Computed values

1. tetragonal CdK2Se4Si (I-42m, tetragonal): BEEF-vdW mean electron mass 0.26 electron masses
2. Rb4AuICl2 (P2/m): SOGGA (remark: doubtful) mean electron mass 0.72 electron masses
3. NaTaOCl4 (C2): DFT (PBEsol) mean electron mass 1.05 electron masses
4. monoclinic Bi2BrIMg2S4 (Cm, monoclinic): r2SCAN+D3(BJ)-ATM mean electron mass 0.42 electron masses
5. monoclinic Cd2MgPbSe6Zn2 (Cm, monoclinic): r2SCAN+SOC mean electron mass 0.33 electron masses
6. rhombohedral AlIn3N5Sc (R3m, rhombohedral): BLYP mean electron mass 0.15 electron masses
7. orthorhombic CdHf2MgO6 (Amm2, orthorhombic): DFT (PBEsol) mean electron mass 0.40 electron masses
8. tetragonal Ag2BePbSe4 (I-4, tetragonal): hybrid DFT (HSE06) mean electron mass 0.10 electron masses
9. orthorhombic AlGaInN3 (Cmc21, orthorhombic): DFT (r2SCAN) mean electron mass 0.19 electron masses
10. cubic AuBaPSr (F-43m, cubic): DFT (r2SCAN) mean electron mass 0.17 electron masses
11. tetragonal B2NP (P-4m2, tetragonal): WC mean electron mass 0.25 electron masses
12. tetragonal Na2S4SnSr (I-42m, tetragonal): DFT (r2SCAN) mean electron mass 0.39 electron masses
13. Li2LuBiTe4 (P2/m): hybrid DFT (HSE06) (remark: doubtful) mean electron mass 0.24 electron masses
14. rhombohedral Cd3Mg2S3Te2 (R3m, rhombohedral): r2SCAN+D4 mean electron mass 0.19 electron masses
15. KLi2CuO2 (I4/mmm): SOGGA (remark: doubtful) mean electron mass 0.83 electron masses
16. trigonal Pt3S8Sn (P-3m1, trigonal): r2SCAN+D3(BJ) mean electron mass 0.60 electron masses
17. monoclinic AlAs2Ga2Sb (Cm, monoclinic): DFT (PBEsol) mean electron mass 0.04 electron masses
18. rhombohedral BCl2O3RbZn2 (R32, rhombohedral): r2SCAN+D4 mean electron mass 0.49 electron masses
19. monoclinic Br4Cl2HfTl2 (C2/m, monoclinic): rev-vdW-DF2 mean electron mass 1.33 electron masses
20. trigonal Cs6OPo2 (P-3m1, trigonal): r2SCAN+D3(BJ)-ATM mean electron mass 0.30 electron masses
21. tetragonal Ca2CdTe5Zn2 (I-4m2, tetragonal): r2SCAN+D4 mean electron mass 0.19 electron masses
22. triclinic Br2I4Na2Pt (P-1, triclinic): HSE06+D3(BJ) (remark: doubtful) mean electron mass 1.19 electron masses
23. MgAl2Se4 (I-4): DFT (PBEsol) mean electron mass 0.23 electron masses
24. Ac2NSeI (C2/m): mBEEF mean electron mass 0.45 electron masses